{"formula": "FeGa(AsO4)2", "sg": "C2", "xc": "r2SCAN+U", "compression modulus [GPa]": 14}
{"formula": "monoclinic GeSe2", "sg": "P2_1/c", "xc": "r2SCAN+D4", "compression modulus [GPa]": 15}
{"formula": "monoclinic Ca2F2MgO22Si8V4", "sg": "C2/m", "xc": "r2SCAN+U", "compression modulus [GPa]": 82}
{"formula": "tetragonal Ca5Ge2Po2", "sg": "I4_1/acd", "xc": "r2SCAN", "compression modulus [GPa]": 41}
{"formula": "monoclinic Ga5LiNi6O16", "sg": "C2", "xc": "r2SCAN", "compression modulus [GPa]": 187}
{"formula": "tetragonal Ag7Ga7GdHg16LiS32", "sg": "P-42m", "xc": "r2SCAN", "compression modulus [GPa]": 57}
{"formula": "tetragonal B4Co4La7LiNaZn4", "sg": "I4mm", "xc": "r2SCAN+rVV10", "compression modulus [GPa]": 45}
{"formula": "hexagonal ordered W0.5Mo0.5O3", "sg": "P-6", "xc": "r2SCAN+U", "compression modulus [GPa]": 45}
{"formula": "rhombohedral Hf2KN5Zr2", "sg": "R-3m", "xc": "r2SCAN+rVV10", "compression modulus [GPa]": 180}
{"formula": "orthorhombic IrNiSb2", "sg": "Pnnm", "xc": "r2SCAN", "compression modulus [GPa]": 154}
{"formula": "tetragonal IrTaW2", "sg": "P4/nmm", "xc": "r2SCAN", "compression modulus [GPa]": 278}
{"formula": "KCoO2", "sg": "P4/nmm", "xc": "r2SCAN+U", "compression modulus [GPa]": 76}